Calculated properties

Compound & Case & Functional & Remark & IR band intensity per simulation cell (sum over both field directions parallel to the surface) [km/mol] \\
\hline
α-cristobalite SiO2(101) surface with 4.9 single silanol groups per nm² & band of the bend of OH bonded to Si (mixed with the Si-O stretch of OH bonded to Si; motion of the slab's own bonds; the higher in wavenumber of 2 such; 2 modes per cell) at the reacting site before the step O-SiMe3* + SiCl4 → O-SiCl3* + SiMe3Cl (earlier: SiMe3(NMe2) binds at O-H and loses NMe2 as HNMe2), 1.6 nm² per periodic cell & PBEsol & not checked against measurements; rough, from few k-points & 230 \\